First-principles data

LaPu2H8 (Immm) by r²SCAN -> first-neighbor distance r(Pu–H) 2.30 Å, d_NN(H–H) 2.34 Å, first-neighbor distance r(La–H) 2.36 Å
Sb2OS2 (Cmc21) by r2SCAN+rVV10 -> first-neighbor distance r(Sb–O) 2.11 Å, first-neighbor distance r(Sb–S) 2.59 Å
PH4Cl (P4/nmm) by r2SCAN+rVV10 -> first-neighbor distance r(P–H) 1.40 Å, first-neighbor distance r(H–Cl) 2.46 Å
Ca3Ti5O12 (C2/c) by r2SCAN+U -> first-neighbor distance r(Ti–O) 1.81 Å, first-neighbor distance r(Ca–O) 2.41 Å
CrH2Cl6 (C2/c) by r2SCAN+U+rVV10 -> first-neighbor distance r(H–Cl) 1.30 Å, first-neighbor distance r(Cr–Cl) 2.17 Å
C28H28CoN2O6 (P-1) by r2SCAN+rVV10 -> first-neighbor distance r(H–C) 1.08 Å, first-neighbor distance r(C–O) 1.25 Å, first-neighbor distance r(N–C) 1.33 Å, d_NN(C–C) 1.36 Å, first-neighbor distance r(Co–O) 1.97 Å
Fr2AgInI6 (Fm-3m) by r2SCAN+rVV10 -> first-neighbor distance r(In–I) 2.93 Å, first-neighbor distance r(Ag–I) 2.98 Å, first-neighbor distance r(Fr–I) 4.18 Å
Zr6MoBi2 (P-62m) by r²SCAN -> first-neighbor distance r(Zr–Mo) 2.69 Å, first-neighbor distance r(Zr–Bi) 3.08 Å
MnFeCuGe2 (Pmma) by r²SCAN -> first-neighbor distance r(Fe–Ge) 2.38 Å, first-neighbor distance r(Mn–Ge) 2.49 Å, d_NN(Cu–Cu) 2.54 Å
YZn2Ge2 (Cmcm) by r²SCAN -> first-neighbor distance r(Zn–Ge) 2.58 Å, d_NN(Ge–Ge) 2.81 Å, first-neighbor distance r(Y–Ge) 2.95 Å
Sc2Pt9In (P4/mmm) by r²SCAN -> first-neighbor distance r(Sc–Pt) 2.79 Å, d_NN(Pt–Pt) 2.80 Å, first-neighbor distance r(Pt–In) 2.82 Å
La4NiIr (C2/m) by r²SCAN -> first-neighbor distance r(La–Ir) 2.85 Å, first-neighbor distance r(La–Ni) 2.85 Å